Calculated properties

When Si3Ge (P-4m2) with Te on 4.17% of the Si sites (1.5×10²¹ cm⁻³) (ordered alloy, periodic array of neutral dopants, site beside 2 Si and 2 Ge, at the undoped r2SCAN lattice, site symmetry mm2, no spin-orbit coupling) is calculated with HSE06 on r2SCAN geometries (remark: not checked against measurements; another form is close in energy, and other methods may prefer it), the energy of the conduction valley at 0.33 of the way from Γ to Z relative to the band edge (undoped host) is 0.180 eV and the change on doping in the energy of the conduction valley at 0.33 of the way from Γ to Z relative to the band edge is -0.194 eV.

When Si3Ge:Sn (P-4m2, [Sn] = 2.5×10²⁰ cm⁻³, 0.694% of Si sites) (ordered alloy, periodic array of neutral dopants, site beside 2 Si and 2 Ge, at the undoped r2SCAN lattice, site symmetry mm2, no spin-orbit coupling) is calculated with DFT-r2SCAN (remark: not checked against measurements; another form is close in energy, and other methods may prefer it), the energy of the conduction valley at 0.33 of the way from Γ to Z relative to the band edge (undoped host) is 0.189 eV and the change on doping in the energy of the conduction valley at 0.33 of the way from Γ to Z relative to the band edge is -0.001 eV.

When Si3Ge:In (P-4m2, [In] = 2.5×10²⁰ cm⁻³, 2.08% of Ge sites) (ordered alloy, neutral dopants in a periodic supercell, undoped r2SCAN lattice parameters, without SOC) is calculated with DFT-r2SCAN (remark: not checked against measurements), the energy of the conduction valley at 0.33 of the way from Γ to Z relative to the band edge (undoped host) is 0.189 eV and the change on doping in the energy of the conduction valley at 0.33 of the way from Γ to Z relative to the band edge is -0.009 eV.

When Si3Ge in the P-4m2 structure with 4.17% N occupancy of the Si sublattice (1.5×10²¹ cm⁻³) (ordered alloy, periodic array of neutral dopants, site beside 4 Si, at the undoped r2SCAN lattice, site symmetry m, no spin-orbit coupling) is calculated with TASK on r2SCAN geometries (remark: not checked against measurements; another form is close in energy, and other methods may prefer it), the energy of the conduction valley at 0.33 of the way from Γ to Z relative to the band edge (undoped host) is 0.254 eV and the change on doping in the energy of the conduction valley at 0.33 of the way from Γ to Z relative to the band edge is -0.027 eV.